DFT results

Formula & Symmetry & Method & Remark & Formation energy referenced to the Fddd phases of TiSi2 and TiGe2 [meV/atom] \\
\hline
TiSiGe & Fdd2, orthorhombic & TPSS & doubtful: it includes the strain energy of another functional's geometry & 29.55 \\